Calculated properties

Mo2CoAs3 (P21/m, no. 11); r2SCAN meta-GGA; crystallographic density D_x 8.47 g/cc; energy above the lowest-energy combination of other phases 61 meV atom⁻¹; cohesive energy (E_coh) 4.33 eV per atom; total density of states (TDOS) at E_F 0.45 per eV per atom
Rb2Ga2Se3 (C2/m, no. 12); r2SCAN+rVV10; formation energy -1.07 eV per atom
Sr2LaTaO6(100) surface (P21/c, no. 14); RPBE; adsorption energy of atomic hydrogen at the GGA-RPBE level 0.92 eV
Zn7Ge(SH)8Cl8 (P1, no. 1); r2SCAN meta-GGA; crystallographic density D_x 2.70 g/cc; energy above the lowest-energy combination of other phases 21 meV atom⁻¹; cohesive energy (E_coh) 2.86 eV per atom
RuGa3 (P42/mnm, no. 136); r2SCAN meta-GGA; crystallographic density D_x 7.34 g/cc; energy above the lowest-energy combination of other phases -69 meV atom⁻¹; cohesive energy (E_coh) 4.10 eV per atom
As2Te2Se(0001) surface (R-3m, no. 166); r2SCAN+rVV10; semi-local DFT electron affinity (EA) 4.26 eV; ionization potential (semilocal DFT) 4.77 eV
Rb2LiAlAs2 (Ibam, no. 72); r2SCAN+rVV10; incompressibility 27 GPa
Sr2Zr3N5 (P21/m, no. 11); a learned potential, quasi-harmonic to first order, on a structure that the potential relaxed and DFT didn't; mean linear thermal expansivity at room temperature calculated with a machine-learned force field (MLFF) 8.2 ×10⁻⁶ K⁻¹; average linear CTE (300–1000 K, MLIP) 9.3 ×10⁻⁶ K⁻¹; average Grüneisen parameter at room temperature from a machine-learning potential 1.61; (∂P/∂T)_V at room temperature from a machine-learned interatomic potential 3.91 MPa/K
Zr7SnO16 (P1, no. 1); r2SCAN meta-GGA; incompressibility 195 GPa
ThCo3Si2 (P6/mmm, no. 191); r2SCAN meta-GGA (remark: the magnetic order is undecided); largest atom-resolved magnetic moment 0.39 μ_B; magnetic polarization J 0.00 T; absolute DOS spin polarization at E_F 0.00 %; FM stabilisation energy against the most favourable competing order -2 meV per magnetic atom
ordered InSe0.5S0.5 (R3m, no. 160); HSE06 hybrid DFT; computed minimum direct band gap 1.37 eV; computed E_g (with SOC) 1.36 eV
Er2RuSn2SiTe (P4/nmm); r2SCAN, with faces that a learned potential relaxed and DFT didn't; E_form of a 5 nm particle from MLFF-relaxed slabs not re-relaxed in DFT -0.682 eV per atom
ThPt5Si (P4/mmm, no. 123); r2SCAN meta-GGA; G 47 GPa; modulus of elasticity in tension 131 GPa
bismuth(III) oxide (Pa-3, no. 205); r2SCAN meta-GGA; G 17 GPa; modulus of elasticity in tension 44 GPa [expt.: Bi2O3 (β (tetragonal)): Young's modulus = 90 GPa (490 nm film on fused quartz, (021) oriented, nanoindentation)]
BaAl2SiO6 (R32); r2SCAN meta-GGA; computed minimum direct band gap 5.05 eV
Zr35N36 (P-6m2, no. 187); r2SCAN meta-GGA; formation energy -1.93 eV per atom
Tl2Mg3Te4 (P-3m1); r2SCAN+rVV10; formation energy -0.75 eV per atom
AgScTe2 (P-3m1, no. 164), neutral point defect v_Ag; r2SCAN+rVV10; change in net spin moment caused by a single vacancy 0.00 μ_B
ferric molybdate (R-3c, no. 167), element: Li; r2SCAN+U; Li intercalation capacity 45 mAh/g
V3WRe5Al (I4/mmm, no. 139); r2SCAN meta-GGA; G 143 GPa; modulus of elasticity in tension 371 GPa
Mg3Pt6Ga2Sb (I4/mmm, no. 139); r2SCAN meta-GGA; incompressibility 87 GPa
PtHg2Bi (Cmce, no. 64); r2SCAN meta-GGA; V/N 25.6 Å^3/atom
titanium(IV) nitrate(11-1) surface (P21/c, no. 14); r2SCAN+rVV10; surface formation energy 0.14 J m⁻²
Ga2Al2C(0001) surface (R-3m, no. 166); r2SCAN meta-GGA; surface formation energy 1.26 J m⁻²
RhTc2O6 (P-31m, no. 162); r2SCAN meta-GGA; crystallographic density D_x 7.08 g/cc; cohesive energy (E_coh) 5.30 eV per atom; total density of states (TDOS) at E_F 0.408 per eV per atom
tricalcium tungstate (R3, no. 146); r2SCAN meta-GGA; crystallographic density D_x 4.99 g/cc; energy above the lowest-energy combination of other phases 30 meV atom⁻¹; cohesive energy (E_coh) 6.16 eV per atom
MgPt2Te2 (R-3m, no. 166); r2SCAN meta-GGA; computed energy band gap 0.00 eV
ZnB6N6 (P-62m, no. 189); HSE06 hybrid DFT; computed energy band gap 1.33 eV
ZrCo2Si2 (I4/mmm, no. 139); r2SCAN meta-GGA; v_F (rms) 4.96 10⁵ m/s; plasma frequency along the a axis 3.76 eV; plasma frequency along the b axis 3.76 eV; ħω_p,c 5.58 eV
KZr2O2N (P-6m2, no. 187); r2SCAN meta-GGA; incompressibility 145 GPa
V7Ru8Ga7(010) surface (Cmmm, no. 65); r2SCAN meta-GGA; H2O adsorption energy ΔE_ads in the molecular state from r2SCAN -0.29 eV
Mg(NH2)F (Pmm2, no. 25); r2SCAN meta-GGA; net spin moment 0.00 Bohr magnetons per atom